DFT results

We ran r2SCAN on intermetallic Sr2AuZn7 [P-4m2, tetragonal] and found that its volume per atom is 20 Å³ per atom.
We ran r2SCAN on Pr2H4S [R-3m, rhombohedral] and found that its volume per atom is 14 Å³ per atom.